Sn4Ge6S2TeSe7 (Pm) / optB86b-vdW / energy of mixing from Sn2Ge3SSe4 and Sn2Ge3STe4 in the R3m structure 3.904 meV/atom